monoclinic HfO2 (No. 14), Ta–Y defect pair (TaHf–YHf), charge -1, spin 1/2, about C1 symmetry, nucleus: O with 1 Hf at 2.00 Å, 1 Ta at 2.02 Å and 1 Y at 2.28 Å, 2.02 Å from the atom with the most spin
functional: r2SCAN on HSE06 geometries
remark: in a test radical the isotropic part was over 25% off the all-electron value
isotropic hyperfine interaction with the oxygen-17 nucleus: 0.87 MHz
electron–nuclear dipolar coupling constant T for ¹⁷O (A∥ = A_iso + 2T): -3.26 MHz

monoclinic ZrO2 (No. 14), F–Ti defect pair (FO–TiZr), charge 0, spin 1/2, on the O site with 3 Zr at a mean 2.09 Å, about C1 symmetry, nucleus: O with 1 Ti at 2.03 Å and 2 Zr at 2.05 to 2.11 Å, 2.03 Å from the atom with the most spin
functional: HSE06 hybrid DFT
isotropic hyperfine interaction with the oxygen-17 nucleus: 3.93 MHz
electron–nuclear dipolar coupling constant T for ¹⁷O (A∥ = A_iso + 2T): -2.11 MHz
e²qQ/h for ¹⁷O: -1.23 MHz
asymmetry parameter η: 0.46
net spin within the atom's Voronoi cell: 0.015 electrons
s-projected spin magnetization within the atom's PAW sphere: -0.001 electrons

cubic Y2O3 (No. 206), Al–N defect pair (AlY–NO), charge 0, spin 1/2, on the Y site with 6 O at a mean 2.28 Å, about C1 symmetry, nucleus: O with 4 Y at 2.22 to 2.31 Å, 4.69 Å from the atom with the most spin
functional: HSE06 hybrid DFT
isotropic hyperfine interaction with the oxygen-17 nucleus: -3.77 MHz
electron–nuclear dipolar coupling constant T for ¹⁷O (A∥ = A_iso + 2T): -1.30 MHz
net spin within the atom's Voronoi cell: 0.007 electrons
l = 1 component of the spin population in the atom's PAW sphere: 0.006 electrons

ordered Hf0.5Zr0.5O2 (No. 7), Ti–H defect pair (Ti_Hf–H_i), polar orthorhombic phase, Hf and Zr in alternate (001) planes, charge -2, spin 1/2, about C1 symmetry, nucleus: O with 1 Ti at 2.05 Å, 2 Zr at 2.06 to 2.09 Å and 1 H at 2.32 Å, 2.05 Å from the atom with the most spin
functional: r2SCAN on HSE06 geometries
remark: in a test radical the isotropic part was over 25% off the all-electron value
isotropic hyperfine interaction with the oxygen-17 nucleus: 3.83 MHz
electron–nuclear dipolar coupling constant T for ¹⁷O (A∥ = A_iso + 2T): -1.13 MHz

zircon (ZrSiO4), La–H defect pair (La_Zr–H_i), charge +1, spin 1/2, about C1 symmetry, nucleus: O with 1 Si at 1.60 Å, 1 Zr at 2.19 Å and 1 La at 2.40 Å, 2.6 Å from the atom with the most spin
functional: PBEsol on HSE06 geometries
remark: this charge is never the stable one
isotropic hyperfine interaction with the oxygen-17 nucleus: -1.28 MHz
electron–nuclear dipolar coupling constant T for ¹⁷O (A∥ = A_iso + 2T): -8.18 MHz
e²qQ/h for ¹⁷O: -3.17 MHz
net spin within the atom's Voronoi cell: 0.050 electrons

theta-Al2O3, N–vacancy defect pair (NO–VO), charge 0, spin 1/2, on the O site with 3 Al at a mean 1.83 Å and the O site with 4 Al at a mean 1.93 Å, about Cs symmetry, nucleus: O with 3 Al at 1.76 to 1.89 Å, 3.43 Å from the atom with the most spin, mean of 2 alike
functional: r2SCAN on HSE06 geometries
remark: this charge is never the stable one; in a test radical the isotropic part was over 25% off the all-electron value
isotropic hyperfine interaction with the oxygen-17 nucleus: -11.8 MHz
electron–nuclear dipolar coupling constant T for ¹⁷O (A∥ = A_iso + 2T): -2.34 MHz

alpha-quartz SiO2 (No. 154), Ge–Hf defect pair (GeSi–HfSi), charge -1, spin 1/2, about C1 symmetry, nucleus: O with 1 Si at 1.59 Å and 1 Ge at 1.81 Å, 1.81 Å from the atom with the most spin
functional: HSE06 hybrid DFT
remark: a lower, rearranged state exists
isotropic hyperfine interaction with the oxygen-17 nucleus: -52.2 MHz
electron–nuclear dipolar coupling constant T for ¹⁷O (A∥ = A_iso + 2T): -7.13 MHz
e²qQ/h for ¹⁷O: -5.35 MHz
asymmetry parameter η: 0.46
net spin within the atom's Voronoi cell: 0.045 electrons
s-projected spin magnetization within the atom's PAW sphere: 0.006 electrons

β-Ga2O3 (C2/m), Fe on Ga's site next to S on O's site, charge 0, spin 5/2, on the O site with 3 Ga at a mean 1.91 Å and the Ga site with 6 O at a mean 2.00 Å, about C1 symmetry, nucleus: O with 3 Ga at 1.86 to 2.10 Å and 1 Fe at 2.01 Å, 2.01 Å from the atom with the most spin
functional: r2SCAN on HSE06 geometries
remark: in a test radical the isotropic part was over 25% off the all-electron value
isotropic hyperfine interaction with the oxygen-17 nucleus: -10.6 MHz
electron–nuclear dipolar coupling constant T for ¹⁷O (A∥ = A_iso + 2T): -2.66 MHz

rutile SnO2, Sn-site Ni (NiSn), charge -1, spin 3/2, about D2h symmetry, nucleus: O with 1 Ni at 2.01 Å and 2 Sn at 2.05 Å, 2.01 Å from the atom with the most spin, mean of 2 alike
functional: PBEsol on HSE06 geometries
remark: the ground state is unsure
isotropic hyperfine interaction with the oxygen-17 nucleus: -26.4 MHz
electron–nuclear dipolar coupling constant T for ¹⁷O (A∥ = A_iso + 2T): -2.99 MHz
e²qQ/h for ¹⁷O: 5.57 MHz
net spin within the atom's Voronoi cell: 0.163 electrons

hexagonal La2O3 (No. 164), La-site Fe (FeLa), charge +2, spin 7/2, about Cs symmetry, nucleus: O with 1 Fe at 1.91 Å and 3 La at 2.36 to 2.43 Å, 1.91 Å from the atom with the most spin
functional: PBEsol on HSE06 geometries
remark: not a gapped ground state in this method
isotropic hyperfine interaction with the oxygen-17 nucleus: -7.43 MHz
electron–nuclear dipolar coupling constant T for ¹⁷O (A∥ = A_iso + 2T): -1.58 MHz
e²qQ/h for ¹⁷O: -1.90 MHz
net spin within the atom's Voronoi cell: 0.239 electrons

MgO (No. 225), Mg-site Pt (PtMg), charge 0, spin 1, about Oh symmetry, nucleus: O with 5 Mg at 2.02 to 2.12 Å and 1 Pt at 2.23 Å, 2.23 Å from the atom with the most spin, mean of 6 alike
functional: DD-PBE0 on HSE06 geometries
isotropic hyperfine interaction with the oxygen-17 nucleus: -38.5 MHz
electron–nuclear dipolar coupling constant T for ¹⁷O (A∥ = A_iso + 2T): -9.05 MHz
e²qQ/h for ¹⁷O: -2.84 MHz
net spin within the atom's Voronoi cell: 0.099 electrons

HfSiO4 (No. 141), Al–vacancy defect pair (AlSi–VO), charge 0, spin 1/2, about Cs symmetry, nucleus: O with 1 Al at 1.72 Å and 2 Hf at 2.11 to 2.13 Å, 1.72 Å from the atom with the most spin
functional: DD-PBE0 on HSE06 geometries
isotropic hyperfine interaction with the oxygen-17 nucleus: -35.5 MHz
electron–nuclear dipolar coupling constant T for ¹⁷O (A∥ = A_iso + 2T): -8.26 MHz
net spin within the atom's Voronoi cell: 0.055 electrons

wurtzite ZnO, Zn-site Pd (PdZn), charge +1, spin 3/2, about C3v symmetry, nucleus: O with 4 Zn at 1.95 to 1.98 Å, 4.99 Å from the atom with the most spin, mean of 6 alike
functional: PBEsol on HSE06 geometries
isotropic hyperfine interaction with the oxygen-17 nucleus: -0.88 MHz
electron–nuclear dipolar coupling constant T for ¹⁷O (A∥ = A_iso + 2T): -0.80 MHz
e²qQ/h for ¹⁷O: -0.33 MHz
net spin within the atom's Voronoi cell: 0.013 electrons

cubic In2O3, In-site Be (BeIn), charge 0, spin 1/2, on the In site with 6 O at a mean 2.19 Å, about C1 symmetry, nucleus: O with 3 In at 2.18 to 2.25 Å, with the most spin
functional: HSE06 hybrid DFT
remark: a lower, rearranged state exists
isotropic hyperfine interaction with the oxygen-17 nucleus: -50.3 MHz
electron–nuclear dipolar coupling constant T for ¹⁷O (A∥ = A_iso + 2T): -127 MHz
e²qQ/h for ¹⁷O: -13.1 MHz
asymmetry parameter η: 0.07
net spin within the atom's Voronoi cell: 0.863 electrons
s-projected spin magnetization within the atom's PAW sphere: 0.013 electrons

quartz-type GeO2, F–F defect pair (FO–FO), charge -1, spin 1/2, about C1 symmetry, nucleus: O with 2 Ge at 1.72 to 1.81 Å, 3.96 Å from the atom with the most spin
functional: HSE06 hybrid DFT
remark: this charge is never the stable one
isotropic hyperfine interaction with the oxygen-17 nucleus: -98.2 MHz
electron–nuclear dipolar coupling constant T for ¹⁷O (A∥ = A_iso + 2T): -8.56 MHz
e²qQ/h for ¹⁷O: -7.64 MHz
asymmetry parameter η: 0.45
net spin within the atom's Voronoi cell: 0.061 electrons
s-projected spin magnetization within the atom's PAW sphere: 0.011 electrons

rutile TiO2, Ti-site Rh (RhTi), charge +2, spin 3/2, about C2 symmetry, nucleus: O with 1 Rh at 1.97 Å and 2 Ti at 1.97 to 1.98 Å, 1.97 Å from the atom with the most spin, mean of 2 alike
functional: DD-PBE0 on HSE06 geometries
remark: the ground state is unsure
isotropic hyperfine interaction with the oxygen-17 nucleus: -0.41 MHz
electron–nuclear dipolar coupling constant T for ¹⁷O (A∥ = A_iso + 2T): -1.78 MHz
e²qQ/h for ¹⁷O: -6.13 MHz
net spin within the atom's Voronoi cell: 0.038 electrons